When the reaction O-AlMe2* + O3 → O-AlMe(CH2-OOOH)* (oxidant's insertion; following O-H* + AlMe3 → O-AlMe2* + CH4; the grafted Al is bonded to one O and one OH of the surface) on α-cristobalite SiO2(101) with single silanols (one OH per surface Si) at 4.9 per nm² (surface supercell of 1.63 nm²) is calculated with rev-vdW-DF2//r²SCAN+rVV10 (remark: not checked against measurements), the E_ads before reaction (negative = bound) is -0.43 eV and the E_rxn (product vs. separated reactants) is -1.68 eV.